Computed values

AlInCuLiTe2S2 in P1 was studied in DFT-r2SCAN, where its hole mass (harmonic mean over directions) equals 0.492 m_e, its highest zone-centre vibration of the computed cell equals 415.3 cm⁻¹ and its energy of mixing from LiCuInAlTe4 and LiCuInAlS4 in the I-4 structure equals 29.04 meV/atom. Within DFT (LDA), MgCoRuTa in F-43m (on the lattice of TaRuCoZn) is found to have a net magnetic moment of 0.00 μB/atom. YTaN2 in P63/mmc was studied in WC, where its density of states within about 0.2 eV of the Fermi level equals 0.036 states/eV per atom. Within DFT-PBEsol, Na2Ga2S2TeSe in Pm is found to have a formation energy of -0.65 eV/atom. LaY2LuO6 in P3m1 was studied in DFT-r2SCAN, where its lowest optical phonon at the zone centre (negative if imaginary) equals 67.70 cm⁻¹, its mean electronic relative permittivity equals 4.255, its long-wavelength refractive index (mean over directions) equals 2.063 and its birefringence (extraordinary less ordinary index) equals -0.040. Within PBEsol+SOC, MnPd5 in P-62m (+6.75% shear strain between [1-100] and [11-20]) (remark: not the ground state) is found to have a density of states within about 0.2 eV of the Fermi level of 1.208 states/eV per atom, a largest spin moment on one atom of 3.840 μB and a largest orbital moment on one atom, in size of 0.014 μB. Within rVV10, zirconium(IV) telluride (ZrTe2) in R-3m (+1.2% uniaxial strain along [11-20]) is found to have a volume of 32.6 Å³/atom. Within PBE0, tetragonal barium plumbate (+2% biaxial strain in the (100) plane, other dimensions held) is found to have a calculated smallest direct gap of 0.973 eV, an energy relative to the unstrained cell of 10.60 meV/atom and a mean in-plane stress, positive in tension of 5.119 GPa.